{"formula": "GeScSbTe4", "sg": "#160", "case": "+0.8% (0001) biaxial strain", "xc": "rev-vdW-DF2", "strain energy [meV/atom]": 0.787, "average in-plane stress (σxx + σyy)/2 (tensile > 0) [GPa]": 0.555}
{"formula": "Mg2ZnO3", "sg": "#71", "case": "+1.5% (001) biaxial strain", "xc": "DFT (PBEsol)", "strain energy [meV/atom]": 4.383, "average in-plane stress (σxx + σyy)/2 (tensile > 0) [GPa]": 5.137}
{"formula": "Sc2Ru3Ni3C2", "sg": "P-4m2", "case": "+1% biaxial strain in the (001) plane", "xc": "MACE-MPA-0 (machine-learned potential)", "strain energy [meV/atom]": 2.751, "average in-plane stress (σxx + σyy)/2 (tensile > 0) [GPa]": 3.397}
{"formula": "cubic Ba2BiTaO6", "case": "ε_[001] = +1%, uniaxial", "xc": "DFT (PBE)", "strain energy [meV/atom]": 0.962, "uniaxial tensile stress (negative in compression) [GPa]": 2.100}
{"formula": "Ga4TeSe3", "sg": "P3m1", "case": "-1% biaxial strain in the (0001) plane", "xc": "RPBE+D3", "strain energy [meV/atom]": 1.782, "average in-plane stress (σxx + σyy)/2 (tensile > 0) [GPa]": -1.030}
{"formula": "Cd6SeSTe4", "sg": "P3", "case": "-2.4% uniaxial strain along [1-100]", "xc": "DFT-LDA", "strain energy [meV/atom]": 2.621, "uniaxial tensile stress (negative in compression) [GPa]": -1.088}
{"formula": "La2SSe2", "sg": "#187", "case": "+2.4% (10-10) biaxial strain, out-of-plane dimension fixed", "xc": "DFT (PBE)", "strain energy [meV/atom]": 11.97, "average in-plane stress (σxx + σyy)/2 (tensile > 0) [GPa]": 2.216}
{"formula": "MoCr2Si6", "sg": "#21", "case": "+1% (001) biaxial strain, out-of-plane dimension fixed", "xc": "PET-OMat-S (machine-learned potential)", "strain energy [meV/atom]": 3.532, "average in-plane stress (σxx + σyy)/2 (tensile > 0) [GPa]": 4.382}